First-principles data

| crystal | symmetry | system | theory | remark | result |
|---|---|---|---|---|---|
| LaHS₂ | P2₁/m, monoclinic | -3% uniaxial strain along [100] | PET-MAD-S 1.6 (machine-learned potential) | - | V/N 22.1 Å3/atom |
| VCa₅O₆ | C2/m, monoclinic | -1% uniaxial strain along [010] | r²SCAN | not the ground state | lowest Γ-point phonon frequency excluding acoustic modes (imaginary reported as negative) 187.2 cm⁻¹ |
| RhSc₅ | C2/m, monoclinic | - | HSE06 | - | calculated bandgap 0.00 eV |
| PtZrGe | P6₃mc, hexagonal | - | r2SCAN+rVV10 | - | E_f -1.05 eV per atom |
| MgCd2Zn2Se5 | I-4m2 | - | PBEsol | - | calculated bandgap 0.98 eV |
| CoLaBaO₄ | I4mm, tetragonal | - | PBEsol+SOC | - | net magnetic moment μ 0.36 μB per atom |
| LaGe₅ | Immm, orthorhombic | +0.75% biaxial strain in the (100) plane | r²SCAN | - | V/N 21.4 Å3/atom |
| Zn₂Mg₂S₃Se | P3m1, trigonal | - | r²SCAN | - | V/N 22.0 Å3/atom |